monoclinic hafnia, defect pair of H in an interstitial position and Hf-site Ba (Hᵢ–Ba_Hf), spin-polarized, total moment 1 μB at charge state -2 and 0 μB at charge state -3 / HSE (remark: one charge is never the lowest (negative U); such energies were too low in their lab check) / vertical PL energy, conduction band electron captured by the defect at q = -2: 1.24 eV / E_opt (vertical), electron photoionization to the conduction band from charge -3: 4.65 eV